First-principles data

compound & space group & case & theory & remark & result \\
\hline
trigonal Mg3La3AuIn2 & P31m & neutral point defect Mg_In, periodic cell with 27 atoms & AM05 & - & average DOS within approximately ±0.4 eV of the Fermi level 0.881 states/eV per atom \\
trigonal AuCuIn2Sn4 & P3m1 & neutral point defect In_Au, periodic cell with 32 atoms & HISS & doubtful: the cell, or its vacuum, may be too small for this result & average DOS within approximately ±0.4 eV of the Fermi level 0.357 states/eV per atom \\
monoclinic HfPdSi & P2_1/m & - & HSE06 & - & average DOS within approximately ±0.4 eV of the Fermi level 0.203 states/eV per atom \\
phi-AgIn2 & I4/mcm & point defect Cd_Ag, 12.5% Cd-doped & PBEsol & - & average DOS within approximately ±0.4 eV of the Fermi level 0.377 states/eV per atom \\
trigonal ordered HfTa0.5Nb1.5N3 & P3m1 & neutral point defect V_N (site 3 of 6), periodic cell with 48 atoms & PBEsol & - & average DOS within approximately ±0.4 eV of the Fermi level 0.295 states/eV per atom \\
tetragonal ZrAuAl2 & P4/mmm & point defect Li_Au, substituted fraction x = 1/8 & r²SCAN & - & average DOS within approximately ±0.4 eV of the Fermi level 0.387 states/eV per atom \\
trigonal IrCoCu2Al6 & P3m1 & point defect Au_Ir, substituted fraction x = 1/4 & SOGGA & - & average DOS within approximately ±0.4 eV of the Fermi level 0.261 states/eV per atom \\
A15 Mo3Sn & Pm-3n & point defect Sc_Mo, substituted fraction x = 1/24 & HSE06 & - & average DOS within approximately ±0.4 eV of the Fermi level 0.441 states/eV per atom \\
PtAu3In2 & C2/m & - & r²SCAN & - & average DOS within approximately ±0.4 eV of the Fermi level 0.319 states/eV per atom \\
tetragonal BaGe3 & I4/mmm & - & r²SCAN+SOC & - & average DOS within approximately ±0.4 eV of the Fermi level 0.378 states/eV per atom \\
cubic Pd7Cu & Fm-3m & - & LAK & doubtful & average DOS within approximately ±0.4 eV of the Fermi level 1.294 states/eV per atom \\
trigonal AuAl & P-31m & point defect Sn_Al, substituted fraction x = 1/18 & rev-vdW-DF2 & - & average DOS within approximately ±0.4 eV of the Fermi level 0.205 states/eV per atom \\
monoclinic TiBi4 & C2/c & point defect Hf_Ti, substituted fraction x = 1/6 & r²SCAN & - & average DOS within approximately ±0.4 eV of the Fermi level 0.605 states/eV per atom \\
orthorhombic TaPt2 & Pnma & - & HSE06 & - & average DOS within approximately ±0.4 eV of the Fermi level 0.406 states/eV per atom \\
hexagonal Hf3Pd3BiSb2 & P-62m & - & r²SCAN & - & average DOS within approximately ±0.4 eV of the Fermi level 0.591 states/eV per atom \\
tetragonal Ti5CuNi2 & I4/mmm & - & LDA & doubtful: the average over energy may be far from the value at the Fermi level itself, and can even change the other way & average DOS within approximately ±0.4 eV of the Fermi level 1.434 states/eV per atom \\
monoclinic Ta2WS5Se & Cm & point defect N_S (site 3 of 3), substituted fraction x = 1/20 & optB88-vdW & - & average DOS within approximately ±0.4 eV of the Fermi level 0.487 states/eV per atom \\
orthorhombic LaIrPtGa2 & Cmme & point defect Sn_Ga (5-fold site), substituted fraction x = 1/12 & AM05 & - & average DOS within approximately ±0.4 eV of the Fermi level 0.543 states/eV per atom \\
CuAl2O4 & Fd-3m & Ir substituting for Al, 25% Ir & AM05 & - & average DOS within approximately ±0.4 eV of the Fermi level 0.556 states/eV per atom; spin polarization around the Fermi energy -34.98 %; total spin magnetic moment of the cell 1.797 μ_B; maximum spin magnetic moment on a single atom 0.490 μ_B \\
orthorhombic Sc5Ga2Sn & Fmmm & point defect Pb_Sn, substituted fraction x = 1/4 & N12 & - & average DOS within approximately ±0.4 eV of the Fermi level 1.161 states/eV per atom \\
Zr8Al4CN3 & P-3m1 & - & rev-vdW-DF2 & - & average DOS within approximately ±0.4 eV of the Fermi level 0.377 states/eV per atom \\
Sr4SnP & P4/mmm & - & HSE06 & - & average DOS within approximately ±0.4 eV of the Fermi level 0.354 states/eV per atom \\
tetragonal VAu15Cu16 & I4/mmm & - & HISS & - & average DOS within approximately ±0.4 eV of the Fermi level 0.224 states/eV per atom; spin polarization around the Fermi energy 0.15 %; maximum spin magnetic moment on a single atom 2.608 μ_B \\
tetragonal Ti2Pt9In & P4/mmm & neutral point defect V_Pt (site 4 of 4), periodic cell with 24 atoms & HSE12s & - & average DOS within approximately ±0.4 eV of the Fermi level 0.338 states/eV per atom \\
triclinic Ag3As2O8 & P-1 & neutral point defect V_O (site 1 of 4), periodic cell with 26 atoms & r²SCAN & - & average DOS within approximately ±0.4 eV of the Fermi level 0.324 states/eV per atom \\
monoclinic CoNiCu2 & P2/m & - & AM05 & - & average DOS within approximately ±0.4 eV of the Fermi level 1.028 states/eV per atom; spin polarization around the Fermi energy -56.84 %; maximum spin magnetic moment on a single atom 1.456 μ_B \\
Ti2TaAl9 & C2/m & - & PBEsol & - & average DOS within approximately ±0.4 eV of the Fermi level 0.351 states/eV per atom \\
hexagonal MgZrAl & P-62m & - & r²SCAN+rVV10 & - & average DOS within approximately ±0.4 eV of the Fermi level 0.520 states/eV per atom \\
orthorhombic Mg5YPt & Cmcm & point defect Cd_Mg (10-fold site), substituted fraction x = 1/30 & r²SCAN & - & average DOS within approximately ±0.4 eV of the Fermi level 0.448 states/eV per atom \\
orthorhombic ZrFe12 & Immm & - & PBEsol & doubtful: it relaxed to a cell whose proportions differ from the given one's by over 8% & average DOS within approximately ±0.4 eV of the Fermi level 1.286 states/eV per atom; spin polarization around the Fermi energy 8.66 %; maximum spin magnetic moment on a single atom 2.259 μ_B \\
A15 Mo3Ge & - & point defect Sb_Mo, substituted fraction x = 1/24 & r²SCAN & - & average DOS within approximately ±0.4 eV of the Fermi level 0.521 states/eV per atom \\
tetragonal ordered CaIn2.5Ga0.5 & I4/mmm & point defect Pb_In (next to 4 Ca, 2 Ga and 6 In), substituted fraction x = 1/20 & r²SCAN+rVV10+SOC & - & average DOS within approximately ±0.4 eV of the Fermi level 0.461 states/eV per atom \\